Computed values

compound & symmetry & method & result \\
\hline
Sr₄Ti₃NbO₁₂ & Im-3m, no. 229 & r²SCAN+U & mean Bader atomic volume of strontium 15.8 Å³; mean Bader atomic volume of titanium 6.8 Å³; mean Bader atomic volume of niobium 8.8 Å³; mean Bader atomic volume of oxygen 12.8 Å³ \\
Sr₂Pt₃Zn₆ & P-62m, no. 189 & DFT-r2SCAN & mean Bader atomic volume of strontium 18.0 Å³; mean Bader atomic volume of platinum 27.6 Å³; mean Bader atomic volume of zinc 16.2 Å³ \\
Tl₄CeTe₄ & C2/m, no. 12 & r²SCAN+rVV10 & mean Bader atomic volume of thallium 33.4 Å³; mean Bader atomic volume of cerium 21.5 Å³; mean Bader atomic volume of tellurium 41.0 Å³ \\
Ta₂Nb₅W₅ & C2/m, no. 12 & DFT-r2SCAN & mean Bader atomic volume of tantalum 17.0 Å³; mean Bader atomic volume of niobium 15.3 Å³; mean Bader atomic volume of tungsten 18.8 Å³ \\